Computed values

compound, case, method, remark, "total energy difference, heaped or upright configuration minus flat-lying configuration [eV]"
adsorbed 4-atom Sb cluster on hydroxylated monoclinic-phase HfO2(-111) carrying 2.3 terminal and 2.3 bridging OH per nm², unreacted with the surface, rev-vdW-DF2, the same calculation in r2SCAN+rVV10 missed its lab check; the flat form isn't level, -0.90
Sb_4 on α-Al2O3(0001) with 15.3 μ-OH per nm² (hydroxylated surface), unreacted with the surface, rev-vdW-DF2, the same calculation in r2SCAN+rVV10 missed its lab check; the flat form isn't level, -1.71
Re_2 cluster adsorbed on the α-cristobalite SiO2(101) surface at a coverage of 4.9 single silanols/nm², unreacted with the surface, rev-vdW-DF2, the same calculation in r2SCAN+rVV10 missed its lab check; rests on an intact structure that is metastable against reacting with the surface, -0.29
Re_4 cluster adsorbed on Pt(111), unreacted with the surface, r²SCAN+rVV10, this method missed its lab check; the program warned about an electronic state, 1.19
Bi cluster of 5 atoms on β-Si3N4(10-10) carrying 4.5 NH2/nm² and 4.5 NH/nm², unreacted with the surface, r²SCAN+rVV10, this method missed its lab check, -1.25
"Re_6/ZnO(10-10) (wurtzite, bare surface)", unreacted with the surface, rev-vdW-DF2, "the same calculation in r2SCAN+rVV10 missed its lab check; a larger cell may hold a lower, longer shape; rests on an intact structure that is metastable against reacting with the surface", -1.28
cluster of 3 Bi atoms on the bare GaN(10-10) surface, unreacted with the surface, PBEsol, the same calculation in r2SCAN+rVV10 missed its lab check, 1.30
Zn cluster with 3 atoms on a free-standing MoS2 single layer containing V_S at one in 16 top S sites, unreacted with the surface, rev-vdW-DF2, the same calculation in r2SCAN+rVV10 missed its lab check; only one of the forms has an atom in the vacancy; the flat form isn't level, -1.11
"3-atom Nb nanocluster on the CH3-capped Si(111) surface, one CH3 per top Si atom", unreacted with the surface, r²SCAN+rVV10, this method missed its lab check; rests on an intact structure that is metastable against reacting with the surface, 0.21
supported 6-atom In cluster on adsorbate-free C54-TiSi2(001), unreacted with the surface, r²SCAN+rVV10, "this method missed its lab check; the thin slab distorts; the surface is metastable, as it has a lower form", -0.02
Rh_4 on bare La2O3(0001) (hexagonal phase), unreacted with the surface, rev-vdW-DF2, the same calculation in r2SCAN+rVV10 missed its lab check, -0.80
Mg_4/θ-TaN(0001) with 1 ML NH occupying the next N sites, unreacted with the surface, r²SCAN+rVV10, this method missed its lab check; rests on an intact structure that is metastable against reacting with the surface; the program warned about an electronic state; the slab's magnetism may be an artefact; an idealized termination, 0.04
Fe_5/1T-PtSe2 (monolayer), unreacted with the surface, r²SCAN+rVV10, this method missed its lab check; rests on an intact structure that is metastable against reacting with the surface; the flat form isn't level, -0.27
Ag_6 cluster on clean Si-Co-Si-trilayer-terminated CoSi2(111), unreacted with the surface, RPBE, the same calculation in r2SCAN+rVV10 missed its lab check, 0.25
"Mn_5 on F-terminated TiN(111), F filling every site of the next N layer", unreacted with the surface, r²SCAN+rVV10, "this method missed its lab check; a larger cell may hold a lower, longer shape; rests on an intact structure that is metastable against reacting with the surface; an idealized termination", -0.85
cluster of 6 Nb atoms on the bare GaAs(110) surface, unreacted with the surface, r²SCAN+rVV10, "this method missed its lab check; an atom lies within the surface; a larger cell may hold a lower, longer shape; rests on an intact structure that is metastable against reacting with the surface; the flat form isn't level", -1.44